Computed values

Calculations on one S atom on free-standing monolayer 1H-MoS2 with O in place of one S of the upper face with rev-vdW-DF2 on r²SCAN+rVV10 geometries (remark: r2SCAN+rVV10 missed the one such barrier measured; bonds of the sheet break open; the guest pulls one of the sheet's atoms from its place; the atom probably desorbs more easily than it passes; changing places with one of the sheet's atoms may be far easier; partly strain, at r2SCAN+rVV10's lattice constant) yield a top-to-bottom penetration barrier from the landing site of 5.01 eV and a barrier for passage through the layer for an atom arriving from below, measured from where it lands of 5.00 eV.
With HSE06-D3(BJ) on r²SCAN+rVV10 geometries, we obtain for one C atom on free-standing pristine monolayer 1H-MoS2 (remark: r2SCAN+rVV10 missed the one such barrier measured; bonds of the sheet break open; a trap on the path costs more to leave; only between two bound sites, not for getting free; partly strain, at r2SCAN+rVV10's lattice constant) a barrier height for translocation through the sheet starting from where it lands of 0.70 eV.